InGaZnO$_{4}$ in the amorphous state, O atom (neighbours Ga at 1.85 Å (which has 3 O), Zn at 1.92 Å (5 O), In at 2.14 Å (5 O), Zn at 2.16 Å (4 O); 2.58 Å from the defect) at an O vacancy (charge +1; the missing O was bonded to 1 In, 1 Ga and 2 Zn; nearest metals Ga at 1.8 Å, Zn at 2.1 Å, Zn at 2.1 Å, In at 2.7 Å and In at 3.2 Å) by HSE06 on r²SCAN geometries (remark: not checked against measurements; a learned potential made the glass; this form is never the stable one in HSE06) → isotropic ¹⁷O hyperfine constant a$_{iso}$ -47.5 MHz, principal value of A(¹⁷O) with the smallest magnitude -38.4 MHz, intermediate-magnitude principal value of the ¹⁷O hyperfine tensor -38.7 MHz, largest-magnitude principal component of the oxygen-17 hyperfine interaction -65.4 MHz